{"compound": "Si(100) 2×1 with both atoms of every dimer bearing one H, after 0.8 HF per nm² have adsorbed", "system": "lateral cell area of 1.18 nm²", "method": "r2SCAN+rVV10", "remark": "a rebuilt layer, which a real surface needn't reach; from a provisional projection", "H-Si ICOHP (avg.), added H attached to 1 Si [eV]": -5.99, "ICOBI bond index of the H–Si bonds, averaged over added H with Si coordination number 1": 0.94}
{"compound": "4H-SiC(0001), with one H on each top Si atom, after adsorbing 4.1 HF per nm²", "system": "lateral cell area of 0.98 nm²", "method": "r2SCAN+rVV10", "remark": "a rebuilt layer, which a real surface needn't reach; from a provisional projection; on the hexagonally stacked one of this polytype's two terraces", "H-Si ICOHP (avg.), added H attached to 1 Si [eV]": -6.25, "ICOBI bond index of the H–Si bonds, averaged over added H with Si coordination number 1": 0.85}